Calculated properties

Q: What does r2SCAN give for the Y$_{3}$CuO (1 0 0) surface (Cmcm) (5.3 Å film)?
A: The mean nearest-neighbour distance is 2.461 Å, the film thickness measured between the outermost atomic centers is 3.694 Å and the minimum interatomic distance is 2.266 Å.

Task: estimate the r2SCAN result for the (101) surface of RhNi2Zn3 (P4/mmm) (11.0 Å film).
Answer: mean nearest-neighbour distance 2.457 Å, film thickness measured between the outermost atomic centers 9.922 Å and minimum interatomic distance 2.360 Å

Q: What does PBEsol give for the Nb$_{6}$Mn$_{7}$ (10$\bar{1}$1) surface (R$\bar{3}$m) (8.2 Å film)?
A: The mean nearest-neighbour distance is 2.498 Å, the film thickness measured between the outermost atomic centers is 7.706 Å and the minimum interatomic distance is 2.309 Å.

Task: estimate the r2SCAN result for the Nb$_{2}$V$_{2}$CN$_{3}$ (11$\bar{2}$0) surface (P3m1) (4.3 Å film).
Answer: mean nearest-neighbour distance 1.932 Å, film thickness measured between the outermost atomic centers 2.942 Å and minimum interatomic distance 1.850 Å

Task: estimate the r2SCAN result for the (010) surface of Zn5S3Se2 (Imm2) (9.7 Å film).
Answer: mean nearest-neighbour distance 2.317 Å, film thickness measured between the outermost atomic centers 8.022 Å and minimum interatomic distance 2.258 Å

Task: estimate the r2SCAN result for the (11-20) surface of CoAgCu5 (R3m) (3.9 Å film).
Answer: mean nearest-neighbour distance 2.430 Å, film thickness measured between the outermost atomic centers 3.058 Å and minimum interatomic distance 2.108 Å

Q: What does r2SCAN give for the MgZrPd$_{2}$ (1 1 0) surface (P4/mmm) (4.5 Å film)?
A: The mean nearest-neighbour distance is 2.668 Å, the film thickness measured between the outermost atomic centers is 2.434 Å and the minimum interatomic distance is 2.655 Å.

Q: What does r2SCAN give for the Au$_{2}$In (1 0 1) surface (I4/mcm) (11.4 Å film)?
A: The mean nearest-neighbour distance is 2.790 Å, the film thickness measured between the outermost atomic centers is 9.651 Å and the minimum interatomic distance is 2.752 Å.